Computed values

We ran r²SCAN+rVV10 on monoclinic Ge2As2Te (Cc) and found that its cell volume per atom is 25.8 Å³/atom. We ran r²SCAN+rVV10 on monoclinic Hg2WO4 (C2/c) and found that its formation enthalpy is -1.51 eV atom⁻¹. In the lab, Hg2WO4 (phase not stated) shows a formation enthalpy of -958 kJ/mol (298 K). We ran r²SCAN+rVV10, for the best-conducting or the mean polarisation on Cu3Te2Se (Pmmn) and found that its lowest plasmon energy ħω_p (highest-conductivity or averaged polarization) is 2.06 eV. We ran isotropic Eliashberg theory in PBEsol on tetragonal ordered La3In0.5Ga0.5 (P4/mmm) and found that its Tc (isotropic Migdal–Eliashberg) is 11.1 K. We ran r²SCAN+rVV10 on B1 SrTe and found that its formation enthalpy is -2.04 eV atom⁻¹. We ran r2SCAN on rhombohedral LiIrO3 (R3c) and found that its energy width ΔE of the transparent range above the lowest plasmon resonance is 0.00 eV, its hyperbolic bandwidth is 0.00 eV, its chroma C* is 29, its L* is 43, its CIELAB a* is 16 and its CIE b* is -25. When LiPdAl2 (Fm-3m) is calculated with PBEsol, the resistivity of a square wire of width 8 nm at 300 K is 15.3 μΩ·cm. When orthorhombic NaCaInSb2 (Cmc21) is calculated with HSE06, the magnetization M is 0.00 Bohr magnetons per atom. When LaOCl (R-3m) is calculated with r2SCAN, the formation enthalpy is -3.40 eV atom⁻¹. Experiment gives LaOCl (tetragonal, P4/nmm) a formation enthalpy of -1018.8 kJ/mol (298 K). We ran r2SCAN on tetragonal KTh2V3O12 (I41/a) and found that its formation enthalpy is -3.11 eV atom⁻¹. When rhombohedral Ag3IrTa2S6 (R-3m) is calculated with r²SCAN+rVV10, the cell volume per atom is 18.9 Å³/atom. We ran DD-r²SCANH with spin-orbit coupling on Cu3SbS4 (P-43m) and found that its DD-r²SCANH direct–fundamental gap difference Eg,dir − Eg is 0.05 eV.